Simulation summary

## Nb6SbSn (#200)
PET-OMAD-S (machine-learned potential) results
remark: doubtful: the cell and its end members may not have kept one structure
alloy formation enthalpy from the Pm-3n parent compounds Nb3Sn and Nb3Sb: -4.458 meV atom⁻¹